When Mg on Hf's site next to Nb on Hf's site in monoclinic HfO2 (space group P21/c) (charge -2, spin 1/2, about C1 symmetry, nucleus: Hf with 7 O at 2.06 to 2.27 Å, 3.28 Å from the atom with the most spin) is calculated with DD-PBE0 on HSE06 geometries (remark: hardly checked against measurements for such a metal; the isotropic part lacks core polarization), the isotropic hyperfine coupling constant of ¹⁷⁷Hf is 9.89 MHz and the dipolar ¹⁷⁷Hf hyperfine coupling constant T (A∥ = a_iso + 2T) is 0.27 MHz.